When VInSr2O6 (Fm-3m) is calculated with CHGNet 0.3.0 (machine-learned potential), the atomic volume is 13 Å³ per atom.